compound	case	theory	remark	activation barrier (from the start of the path) [eV]	reverse barrier (from the adsorbed products) [eV]
clean Si(001)-(2×1) apart from the reaction site	reaction Ga(C2H5)2* → GaC2H5* + H* + C2H4(g) (β-hydride elimination; the group's β H atom goes to a surface Si atom that is three or more bonds from its site) at the two atoms of one dimer (Si-Ga(C2H5)2 and Si-H), 2.36 nm² cell	RPBE//r2SCAN+rVV10	not checked against measurements; the surface rearranged as it relaxed	0.40	0.74